First-principles data

ε-iron monosilicide by r²SCAN -> theoretical density 6.35 g/cm3, decomposition energy (negative if stable) -18 meV per atom, cohesive energy per atom 4.94 eV per atom, electronic density of states at the Fermi level N(E$_F$) 0.33 per eV per atom; vs measured: density = 6.1 g/cm³ (cubic, 298 K)
Ba3Al2Ge2 (Immm) by r²SCAN -> formation enthalpy -0.59 eV per atom
Sc2Ni3Ge4 (Cmce) by r²SCAN -> theoretical density 7.00 g/cm3, decomposition energy (negative if stable) 40 meV per atom, cohesive energy per atom 4.77 eV per atom, electronic density of states at the Fermi level N(E$_F$) 0.52 per eV per atom
SrBi6V4O20 (P-1) by HSE06 -> Young's modulus calculated with HSE06 63 GPa, modulus of elasticity in shear 27 GPa, elastic bulk modulus 34 GPa, lowest shear modulus over all planes and directions 10.1 GPa, minimum Poisson's ratio over all directions -0.347
CsCl-type MgPd (Pm-3m), no spin by r²SCAN -> theoretical density 6.91 g/cm3, cohesive energy per atom 3.62 eV per atom, electronic density of states at the Fermi level N(E$_F$) 0.399 per eV per atom
Ca2TiTaO6 (P21/m) by r²SCAN -> calculated energy gap 0.00 eV
Zr$_6$PtBi$_2$ (P$\bar{6}$2m, No. 189) by r²SCAN -> calculated energy gap 0.00 eV
Hf2CN (R-3m) by the RPA on the bulk modulus (on r2SCAN's orbitals) -> RPA bulk modulus 271 GPa